First-principles data

L10 AuCu (P4/mmm), Er substituting for Au, 1 in 16 by GGA-PBEsol (remark: doubtful) => substitutional energy -0.66 eV
HgIn4P4S (R3m), Sb-on-S substitution, sublattice concentration 1/4 by LDA (remark: doubtful: it includes the strain energy of another functional's geometry) => substitutional energy 1.79 eV
BaPt2Cd4 (P4_2/mnm), Hg-on-Cd substitution, sublattice concentration 1/16 by r²SCAN => substitutional energy 0.18 eV
Ba3Zn2Sn2 (C2/m), Y-on-Ba substitution (8-fold site), sublattice concentration 1/12 by r²SCAN => substitutional energy 0.22 eV
Gd4RhIn (F-43m), Ge-on-In substitution, sublattice concentration 1/4 by r²SCAN => substitutional energy -0.07 eV
Ta2Nb5 (C2/m), Ti-on-Nb substitution (next to 9 Nb and 5 Ta), sublattice concentration 1/20 by r2SCAN+SOC (remark: doubtful: it includes the strain energy of another functional's geometry) => substitutional energy 0.09 eV
BeAg2GeSe4 (I-4), Bi-on-Se substitution, sublattice concentration 1/16 by AM05 (remark: doubtful: it includes the strain energy of another functional's geometry) => substitutional energy 1.95 eV
SrPtZn (Pnma), Ga-on-Pt substitution, sublattice concentration 1/8 by HSE => substitutional energy 1.69 eV